First-principles data

Calculations on a pair made of C-site P and a vacant C site (P<sub>C</sub>–Va<sub>C</sub>) in 4H-carborundum (4H polytype, charge +1, Cs symmetry, atom: the defect's P, with 4 Si as neighbours) with PBEsol at r²SCAN's lattice yield a highest single-atom vibrational wavenumber with all other atoms frozen of 450 cm-1.